First-principles data

zinc blende AlP, N incorporated on the P sublattice, electrically neutral
functional: r2SCAN + T-matrix and Boltzmann transport
remark: this method missed its lab check
κ$_L$ at 300 K with 1 × 10¹⁷ defects/cm³: 106 W/(m K)
300 K lattice thermal conductivity at a defect density of 1E18 cm-3: 105 W/(m K)
lattice thermal conductivity (LTC) with 1 × 10^19 defects/cm^3 at T = 300 K: 98.7 W/(m K)
phononic thermal conductivity at 300 K with 1 × 10²⁰ defects per cubic centimeter: 71.2 W/(m K)
lattice thermal conductivity at 300 K for a defect concentration of 1 × 10²¹ cm⁻³: 35.1 W/(m K)

β-Si3N4 (P63/m), Na on Si's site, charge -3, no free-carrier scattering, 1e20 defects/cm³, averaged over directions
functional: r2SCAN + T-matrix and Boltzmann transport
remark: this method missed its lab check on dopants that give free carriers; this method makes the pure crystal's conductivity far too high
LTC at 300 K with the defect modelled solely by its mass difference ΔM: 202 W/(m K)

wurtzite GaN (P6$_3$mc), K incorporated on the Ga sublattice, -2 charge state, 1 × 10²⁰ defects per cm³, excluding scattering by free carriers, isotropic average
functional: r2SCAN + T-matrix and Boltzmann transport
remark: this method missed its lab check on dopants that give free carriers; the defect's scattering is probably a little low
lattice thermal conductivity at 300 K with defect scattering from force-constant changes only: 87.0 W/(m K)

3C-SiC (F-43m), Mg incorporated on the C sublattice, relaxed off-site Mg, interstitial–vacancy-like configuration, defect charge +4, excluding scattering by free electrons and holes
functional: HSE06 (partly with r2SCAN force constants) + T-matrix and Boltzmann transport
remark: the same calculation in r2SCAN missed its lab check on dopants that give free carriers; the defect's scattering is probably a little low; may not be converged in the phonon mesh; rough, as it's largely extrapolated to long waves; from a small supercell, whose images affect the defect strongly
lattice thermal conductivity at 300 K for a defect concentration of 1 × 10²¹ cm⁻³: 64.2 W/(m K)